Formula, Symmetry, Case, Functional, Result
Co₇Mn, P4/mmm, "+2.4% biaxial strain in the (001) plane, other dimensions held", DFT-PBEsol, mean distance to the nearest neighbour 2.469 Å; shortest distance from Co to its first shell of neighbours 2.456 Å; longest distance from Co to its first shell of neighbours 2.511 Å
GeSb2Te4, R-3m, "+2.4% biaxial strain in the (0001) plane, other dimensions held", DFT-PBEsol, mean distance to the nearest neighbour 3.018 Å; shortest distance from Sb to its first shell of neighbours 3.044 Å; longest distance from Sb to its first shell of neighbours 3.203 Å
CdCl2-type NiCl₂, R3̄m, "-4.5% biaxial strain in the (0001) plane, other dimensions held", PBE+D3(BJ), mean distance to the nearest neighbour 2.343 Å; shortest distance from Ni to its first shell of neighbours 2.343 Å; longest distance from Ni to its first shell of neighbours 2.343 Å
IrCoCl₆, -, "two-dimensional crystal, +2.25% biaxial strain in its plane", DFT-PBE, mean distance to the nearest neighbour 2.302 Å; height between the outermost atoms 2.520 Å; shortest distance from Ir to its first shell of neighbours 2.367 Å; longest distance from Ir to its first shell of neighbours 2.367 Å